Calculations on zinc-blende indium antimonide (space group F-43m) ((110) in-plane biaxial strain of +1.6%) with DFT-HSE06 (remark: doubtful: the k-mesh, or the interpolation on it, may be too coarse) yield an E_strain of 6.755 meV/atom and a mean biaxial stress (tension positive) of 1.741 GPa.

Calculations on Zr3GeO8 (space group I-42m) ([001] axis strained by +1.6%, remaining dimensions unchanged) with PET-OMAD-S (machine-learned potential) yield an E_strain of 2.677 meV/atom and a longitudinal stress in uniaxial tension (+) or compression (−) of 4.808 GPa.

With DFT-r2SCAN, we obtain for InNiY (space group P-62m) ((10-10) in-plane biaxial strain of +2%) (remark: doubtful) an E_strain of 5.935 meV/atom.

With vdW-DF3-opt2, we obtain for L10 IrNb ((100) in-plane biaxial strain of -2.4%) (remark: doubtful) an E_strain of 31.44 meV/atom.

With MACE-MPA-0+D3(BJ) (machine-learned potential), we obtain for mercurous sulfate (Hg2SO4) (space group P2/c) ((001) in-plane biaxial strain of -1.2%) an E_strain of 0.780 meV/atom and a mean biaxial stress (tension positive) of -0.585 GPa.

With CHGNet 0.3.0+D3(BJ) (machine-learned potential), we obtain for xenon (Xe) (space group Im-3m) (shear strain of +2.4% between the [001] and [110] directions) an E_strain of 0.153 meV/atom and a shearing stress of 0.024 GPa.

With r2SCAN+rVV10, we obtain for C2Cl2FNS (space group P2_12_12_1) ((001) in-plane biaxial strain of +1.2%) an E_strain of 0.228 meV/atom and a mean biaxial stress (tension positive) of 0.159 GPa.

Calculations on 4H-silver (shear strain of +3% between the [1-100] and [11-20] directions) with PET-OMat-S (machine-learned potential) yield an E_strain of 1.185 meV/atom and a shearing stress of 0.632 GPa.

Calculations on Cd2Pb4TeSSe4 (space group C2) ((100) in-plane biaxial strain of +0.8%) with DFT-r2SCAN yield an E_strain of 0.667 meV/atom and a mean biaxial stress (tension positive) of 0.540 GPa.

With DFT-r2SCAN, we obtain for Cu6CaAs2 (space group P4/mmm) (shear strain of +1.12% between the [110] and [001] directions) (remark: doubtful: the k-mesh, or the interpolation on it, may be too coarse) an E_strain of 0.006 meV/atom and a shearing stress of 0.090 GPa.

Calculations on Co7W (space group Fm-3m) ((001) in-plane biaxial strain of +2%) with DFT (LDA) yield an E_strain of 6.967 meV/atom and a mean biaxial stress (tension positive) of 5.569 GPa.

With mBEEF, we obtain for L12 TiPd3 (space group Pm-3m) (+2.4% biaxial strain in the (111) plane, other dimensions held) an E_strain of 22.32 meV/atom and a mean biaxial stress (tension positive) of 9.998 GPa.